reaction in water in which H2O2, acting with NH3, oxidizes the Ge–Si bond of GeH(OH)2-SiH3 (a molecular model of SiGe), stepwise oxidation by 1 molar preassociated etchant with 3 added explicit waters by ωB97M-V/C-PCM//B3LYP-D4 (remark: this method missed its lab check) -> ΔG_RC relative to isolated reactants (T = 25 °C) 21.2 kJ/mol, Gibbs free energy of the first transition state (Si-O bond formation and H transfer) relative to the separated reactants at 25 °C 50.3 kJ/mol, ΔG of the pre-cleavage intermediate measured from the separated reactants at 25 °C 37.2 kJ/mol, Gibbs energy of the second transition state relative to the separated reactants (Ge-O forms, Ge-Si breaks, O-O breaks and 2 H transfers, 25 °C) 49.5 kJ/mol, relative Gibbs energy of the post-reaction complex (25 °C, separated reactants as zero) -430.6 kJ/mol